First-principles data

## hydrolytic Si–F scission in Si(OH)₃-F by H₃O⁺ under acidic aqueous conditions, 2 extra explicit H2O, [etchant] = 1 M, associative pathway
ωB97M-V/C-PCM//B3LYP-D4 results
remark: this method missed its lab check; probably too high, as the hydronium must stay beside the bond
ΔG of the reactant complex vs. separated reactants (25 °C): 21.9 kJ/mol
ΔG_TS1 relative to the sum of the isolated reactants (Si–O bond making, T = 25 °C): 62.5 kJ/mol
relative Gibbs energy of the intermediate adduct (25 °C, separated reactants taken as zero): 63.4 kJ/mol
relative Gibbs energy of TS2 at 25 °C (Si-F cleavage and 2 H transfers, separated reactants set to zero): 88.4 kJ/mol
relative Gibbs energy of the post-reaction complex (25 °C, separated reactants as zero): 66.0 kJ/mol

## Re-doped 2H-WSe₂ (P63/mmc) with 3.12% of W sites substituted (5.0×10²⁰ cm⁻³), bulk layered material, dopants in the neutral charge state, periodically repeated, pristine-host r2SCAN+rVV10 cell, C2v (mm2) point symmetry at the dopant site, without SOC
r2SCAN on r2SCAN+rVV10 geometries results
remark: not checked against measurements; another form is close in energy, and other methods may prefer it; one dopant per cell can't show mixed charge states
number of mobile carriers per dopant in the bands of the host: 0.00

## alpha-aluminum oxide, Co_Al, spin-1/2 center with charge +1 and roughly C3 symmetry
r2SCAN on HSE06 geometries results
total net spin on aluminum atoms: 0.01 electrons
total net spin on cobalt atoms: 0.89 electrons
total net spin on oxygen atoms: 0.10 electrons

## Cl/Ti₅Si₃(0001) (Si–Ti-terminated surface), chlorine coverage of 2.1 nm⁻², most stable position
rev-vdW-DF2 results
remark: this method missed its lab check on pure metals
energy of HCl(g) → adsorbed Cl + ½ H₂(g), negative if exothermic: -2.83 eV

## 4H-silicon carbide, P_Si–Nᵢ pair, lowest-energy configuration for each charge state
HSE06 results
remark: the pair may not be bound; not checked against measurements
Fermi level above E_V at which the stable charge state changes between +2 and +1, for a hydrostatic volume change of -1.5%: 0.142 eV
Fermi level above E_V at which the stable charge state changes between +2 and +1, for a hydrostatic volume change of +1.5%: 0.123 eV
CTL (+2/+1) referenced to the valence band edge, -2% in-plane biaxial strain on (001): 0.128 eV
CTL (+2/+1) referenced to the valence band edge, +2% in-plane biaxial strain on (001): 0.016 eV
(+2/+1) charge transition level above the VBM at -1% strain under uniaxial stress along [100], most favorable defect orientation: 0.054 eV
(+2/+1) charge transition level above the VBM at +1% strain under uniaxial stress along [100], most favorable defect orientation: 0.104 eV

## Ru (space group P63/mmc), Ta-O pair (Ta on Ru's site and interstitial O), 96-site supercell, 3.13 Å apart, sharing 2 host neighbours, O beside 4 Ru
r2SCAN results
remark: not checked against measurements; may not be converged with the k-mesh
binding energy (positive for attraction): -0.023 eV

## hydroxylated wurtzite-phase ZnO(101̄0) carrying 3.0 terminal and 3.0 bridging OH with 3.0 co-adsorbed H₂O per nm², surface Zn atom (bonded to 4 O, and to O of the adsorbate; 1.4 Å below the adsorbate-free surface's top heavy atom) beside reacted acetic acid (split into C2H3O2 (on Zn) and H (on O)), coverage 0.75 × 10¹⁴ cm⁻²
r2SCAN ΔSCF on r2SCAN+rVV10 geometries results
remark: other products may be lower
Zn 2p3/2 core-level shift with respect to the substrate line: 0.43 eV
Zn 2p3/2 CLS in the initial-state approximation, relative to the substrate peak: -0.03 eV
core-hole screening contribution to the Zn 2p3/2 BE shift relative to the substrate signal: 0.46 eV

## gas-phase reaction [ZnH(OMe)]2 → 2 ZnH(OMe)
PBE0-D3(BJ) results
remark: not checked against measurements
reaction entropy at 298 K and 1 bar: 167 J/(mol K)

## rearranged form of bare monoclinic HfO2(001), then modified (O replaced by S: 2.8 per nm²), recoil ejection of Hf from the surface, kick along the outward normal to the Hf atom, which has 4 Hf-O and 2 Hf-S bonds to the surface and lies 1.16 Å below the highest atom, 1.06 nm² cell at 0 K, one trajectory after a recoil of 16.98 eV, the departing fragment being the kicked atoms with any ligands that hung on them, less any that have broken away
r2SCAN molecular dynamics results
Δz(t = 117.97 fs) of the outgoing fragment: 3.51 angstrom
Δz(t = 154.83 fs) of the outgoing fragment: 4.01 angstrom
Δz(t = 209.59 fs) of the outgoing fragment: 4.50 angstrom
Δz(t = 270.78 fs) of the outgoing fragment: 5.01 angstrom
Δz(t = 321.13 fs) of the outgoing fragment: 5.52 angstrom

## Mg/Zr co-doped zinc-blende Al₀.₇₅Sc₀.₂₅N (8.33% Mg and 8.33% Zr, as fractions of cation sites), no applied stress, one SQS realization with cell contents Al₂₈Sc₁₂Zr₄Mg₄N₄₈
HSE06 on r2SCAN+rVV10 geometries results
remark: not checked against measurements
VBM relative to wurtzite, aligned at the anions: -0.04 eV
CBM offset from the wurtzite phase with alignment at the anions: -0.20 eV

## β-Si3N4 (space group P63/m), interstitial H next to interstitial H, net spin 0 μB at charge +2 and 1 μB at charge +1
r2SCAN results
remark: one charge is never the lowest (negative U); the pair isn't bound at some charges
generalised configuration coordinate offset ΔQ between the +2 and +1 charge states: 1.93 amu^½ Å
largest atomic displacement between the +2 and +1 charge states: 1.38 angstrom

## amorphous indium zinc oxide with an atomic In:Zn ratio of 2:1, In atom (bonded to 5 O; to 6 O without the defect; 3.94 Å from the defect) at interstitial H (charge -1; as a hydroxyl; nearest metals In at 2.4 Å, In at 2.6 Å, Zn at 2.7 Å, Zn at 2.7 Å and In at 2.8 Å)
r2SCAN results
remark: not checked against measurements; a learned potential made the glass; it may ionize in a larger cell; metals trap two of the electrons, and in HSE06 such forms are almost never as stable as charge +1; without the cell's charged background, about 0.2 eV higher per unit of positive charge; with the core hole its sign may differ
In 1s XPS binding energy shift (initial-state approximation) referenced to the mean of all In sites in the defect-free film: 0.59 eV
initial-state In 1s core-level shift (CLS) from the same atom's binding energy in the pristine structure: 0.50 eV

## VOCl₃ + SiH₂I₂ → VOCl₂I + SiH₂ClI (gas-phase ligand exchange)
r2SCAN-D4//ωB97X-D3(BJ) results
remark: not checked against measurements
singlet TS enthalpy relative to isolated reactants (T = 298 K): 93.2 kJ/mol

## second transition state in the aqueous oxidation of the Ge-Si bond of GeH2(OH)-SiH3 (a cluster model of SiGe) by H2O2 with NH3, 3 further explicit waters, etchant at 1 mol/L, its parts already together, multistep oxidation; at this point: Ge-O forms, Ge-Si breaks, O-O breaks and 2 H transfers
B3LYP-D4/C-PCM results
germanium–silicon separation along the bond to the leaving group: 2.732 angstrom
abs(ν_imag): 414 cm^-1
length of the partially formed Ge-O bond: 2.611 angstrom
angle between the forming bond and the leaving-group bond: 38 deg

## bare Mo(110), band of the symmetric Mo-C stretch of CH3 bonded to three Mo (one mode per cell) at the reacting site after the step AlMe2(OiPr) → AlMe(OiPr)* + Me*, 1.1 nm² cell
rev-vdW-DF2 results
remark: not checked against measurements; the product may have lower forms
infrared intensity per cell for polarization perpendicular to the surface: 0.2 km/mol

## amorphous SiO₂ at a free-OH density of 1.4 nm⁻², reaction Si(dmae)* + Hdmae(g) → Si(dmae)2* + H* (on O) (dmae = 2-dimethylaminoethoxide) at a top Si atom (originally bonded to 4 O), 1.45 nm² slab cell
rev-vdW-DF2//r2SCAN+rVV10 results
remark: not checked against measurements; a state may be metastable; another Si also takes a fifth neighbour, which the equation doesn't show; one patch of a glass that a learned potential made; the site is in a strained three-membered ring; the surface is metastable, as it has a lower form
ligand uptake energy (negative = exothermic): -0.92 eV

## rutile germania, Al_Ge–Al_Ge pair, lowest-energy configuration for each charge state
HSE06 results
remark: the supercell may bias an open shell's anisotropy; not checked against measurements
Fermi level above E_V at which the stable charge state changes between 0 and -1, for a hydrostatic volume change of -1.5%: 0.222 eV
Fermi level above E_V at which the stable charge state changes between 0 and -1, for a hydrostatic volume change of +1.5%: 0.264 eV
CTL (0/-1) referenced to the valence band edge, -2% in-plane biaxial strain on (001): 0.218 eV
CTL (0/-1) referenced to the valence band edge, +2% in-plane biaxial strain on (001): 0.278 eV
defect level E(0/-1) − E_v, uniaxially stressed along [100] to -1% strain: 0.245 eV
defect level E(0/-1) − E_v, uniaxially stressed along [100] to +1% strain: 0.253 eV

## Sc-substituted tetragonal WSi₂(112) (Si-terminated, one Si → Sc, site depth 0.5 Å), Sc moves off-site on relaxation
rev-vdW-DF2 results
vertical position of Sc above the clean surface's outermost atoms: 0.53 angstrom
Sc displacement from the ideal lattice site: 1.63 angstrom
Sc–Si nearest-neighbour distance: 2.58 angstrom
Sc–W nearest-neighbour distance: 2.90 angstrom
atoms-in-molecules (AIM) charge of scandium: 1.33 e
maximum displacement of the host atoms: 0.95 angstrom

## pristine Ge(100) in the p(2×2) asymmetric-dimer structure, band of the rock of CH3 bonded to N (the 2nd highest in wavenumber of 4 such; one mode per cell) at the reacting site after the step SiMe3(NMe2) → SiMe3* + NMe2*, 1.3 nm² per periodic cell
rev-vdW-DF2 results
remark: not checked against measurements; the product may have lower forms
infrared intensity per cell for polarization perpendicular to the surface: 2.4 km/mol

## a-In–Ga–Zn–O with cation ratio In:Ga:Zn = 2:1:3, O atom (bonded to 2 In and 2 Zn; 3.04 Å from the defect) at an O vacancy (charge +2; the missing O was bonded to 1 Ga and 3 Zn; nearest metals Zn at 2.2 Å, Ga at 2.2 Å, Zn at 2.2 Å, Zn at 2.6 Å and Ga at 3.2 Å)
LAK on r2SCAN geometries results
remark: such values missed their lab check; a learned potential made the glass; includes a lasting rearrangement of the glass
C_Q(¹⁷O): 2.73 MHz

## amorphous indium gallium oxide with an atomic In:Ga ratio of 1:5, O atom (neighbours Ga at 1.86 Å (which has 4 O), Ga at 1.92 Å (5 O), In at 2.05 Å (5 O)), quenched structure 1, no defects, broadening of 1 eV, energy axis shifted so the ZnO peak matches experiment
r2SCAN with half a core hole results
remark: not checked against measurements; a learned potential made the glass
O K-edge XANES peak height (absolute cross section, peak 1 of 2): 0.80 Mb
peak absorption cross section at the oxygen K edge (2nd peak out of 2): 1.06 Mb

## Ti at the Σ = 9 (221)[11̄0] symmetric tilt grain boundary in fcc Ir, segregant areal density 1.13 nm^-2
r2SCAN results
remark: this method missed its lab check
energy change on moving the solute from its most stable bulk Ir site to the most stable segregation site (negative if bound): -0.23 eV

## gas-phase reaction between SiCl(CH₃)₃ and SiCl₃ yielding Si(CH₃)₃ and SiCl₄ by abstraction
ωB97X-D3(BJ) results
r_Si–Cl (new bond in product 2): 2.02 angstrom
Si–Cl Mayer bond order in the second product (new bond): 1.25
Hirshfeld charge of the silicon atom in the second product: 0.34 e

## Rh(C₂H₄)₂(acetylacetonate) adsorbed on the Rh(211) surface pre-covered by 7.9 NH species per nm², 1.78 nm² cell, acac: acetylacetonate
rev-vdW-DF2 results
remark: this method missed its lab check on clean surfaces
chemisorption or physisorption energy (negative if bound): -1.24 eV